We ran transition-state theory on HSE06-D3(BJ)//r2SCAN+rVV10 on the reaction Ru(CO)3(tmm·H)* + H2 → RuH(CO)3(tmm·H)* + H* (with that H on an atom that held the fragment) on amorphous SiO2 with 4.1 OH per nm², carrying the product of O-H* + Ru(tmm)(CO)3 → O-Ru(CO)3(tmm·H)* (1.45 nm² cell, gas at 10 Pa) (remark: not checked against measurements; one patch of a glass that a learned potential made; the slab has a lower form; with estimated vibrations) and found that its log10 of the rate constant from the adsorbed state in s⁻¹ at 250 °C is -1.0.